Ca3YO4 (I4/mmm, #139), wavelength: 633, thickness: 10
functional: GGA-PBEsol
reflectance contrast between polarisations at 633 nm: 25 points
volume-normalized absorption cross-section of a small spherical particle in water, averaged over λ = 400–700 nm: 6.1 μm² per μm³
volume-normalized absorption cross-section of a small spherical particle in water, averaged over λ = 700–1350 nm: 53.1 μm² per μm³
mean interband contribution to Im ε between 800 and 2500 nm: 0.7